Calculated properties

Compound & Symmetry & System & Method & Result \\
\hline
CoNiAgAl3 & I4/mmm & ordering with I4/mmm symmetry, 80% of pairs unlike & PET-OMat-S (machine-learned potential) & energy relative to the I4/mmm order with 100% unlike pairs -6.471 meV/atom \\
CdI2-type silicon disulfide & - & - & HSE06+D3(BJ) & calculated band gap 2.24 eV \\